Computed values

r2SCAN+rVV10 on r2SCAN geometries predicts that an extra Ga atom in amorphous Si2N2O (Fermi level at mid-gap) (remark: not checked against measurements; a learned potential made the glass; the guest binds to a flaw of the glass in some cells) has a most stable charge state of 1 e.

HSE06 on r2SCAN geometries gives Al substituting for Si at the interstitial-type Frank partial in cubic Si (Fd-3m) (Burgers vector 1/3⟨111⟩, line along ⟨110⟩, fault plane (111), core structure: 5/7 ring, with every atom fourfold, one defect per 15.4 Å of line) (remark: not checked against measurements) a most stable charge state (at the core, Fermi level at mid-gap) of -1 e, a most stable charge state (in the bulk, Fermi level at mid-gap) of -1 e, a transition level above the bulk valence band (+1/0, at the core) of 0.40 eV and a transition level above the bulk valence band (0/-1, at the core) of 0.46 eV.